Calculated properties

Calculations on InCsI3 (R-3, No. 148) (+1.5% equibiaxial strain in (0001)) with vdW-DF-C09 yield a calculated energy band gap of 0.00 eV.
With r²SCAN, we obtain for ordered Sc0.125In0.75Ga0.125N (P3m1, No. 156) a calculated energy band gap of 0.56 eV.
With HSE06@PBE, we obtain for Sn5MgO6 (P4mm, No. 99) (+2% biaxial strain parallel to (001), zero out-of-plane strain) a calculated energy band gap of 1.32 eV.
Calculations on YOI (R-3m) (-1.2% biaxial strain in the (0001) plane) with v2-sregTM yield a calculated energy band gap of 2.10 eV.
Calculations on CAl4Cl6O (R3m, No. 160) (at a pressure of 0.5 GPa) with N12 yield a calculated energy band gap of 2.53 eV.
With HSE06, we obtain for MgPbPF (P4/nmm, No. 129) a calculated energy band gap of 1.19 eV.
With HISS, we obtain for VZnHgGa (Amm2) a calculated energy band gap of 0.00 eV.
Calculations on Au2Cu2AgPd3 (R3m, No. 160) (same cell size and shape as Ni3AgCu2Au2) with HSE06 yield a calculated energy band gap of 0.00 eV.
Calculations on Hf2In2C (R-3m) (+1.5% biaxial strain in the (0001) plane) with HSE06 yield a calculated energy band gap of 0.00 eV.
With SCAN+rVV10, we obtain for Na2Hg2CaBi2 (R-3m) a calculated energy band gap of 0.00 eV.
With evGW@r²SCAN, we obtain for C20H24N4O10 (P-1, No. 2) (at a pressure of 1.5 GPa) a calculated energy band gap of 5.00 eV.
Calculations on CuLaSeSO8 (P3m1, No. 156) with HSE06 yield a calculated energy band gap of 2.34 eV.